First-principles data

PtGaTaO6 in P42nm, (100) surface, ending in 3 O over PtGaTa, from the bulk band edges
functional: HSE06
IP: 8.7 eV

monoclinic Cu2 Mg1 S3 Se1 Si1 in #8, (1 1 -2) surface plane, Se-terminated, with Si beneath, from the bulk band edges
functional: HSE06
IP: 6.1 eV

monoclinic AlNbO4, (1 1 1) surface plane, O-terminated, with NbO and Al beneath, from the bulk band edges
functional: HSE06
IP: 8.5 eV

triclinic C14H8N2O6U in #2, (1 0 1) surface plane, terminated by a half layer of O2H2, with 2 H beneath, from the bulk band edges
functional: HSE06
IP: 6.3 eV

AsS2 in P21, (21-2) surface, ending in S (out of AsS2) over S, half a plane of As4S6, S and As2S2, from the bulk band edges
functional: HSE06
IP: 6.0 eV

BaSb2F8 in C2/m, (100) surface, ending in F over Sb, from the bulk band edges
functional: HSE06
IP: 8.3 eV

triclinic K2 Se3 Sn1 in #2, (1 1 0) surface plane, K-terminated, with Se beneath, from the bulk band edges
functional: HSE06
IP: 5.3 eV

1:2 ordered perovskite Ba3MgTa2O9, (01-12) surface plane, terminated by a half layer of O, with BaTaO beneath, from the bulk band edges
functional: r2SCAN
IP: 5.8 eV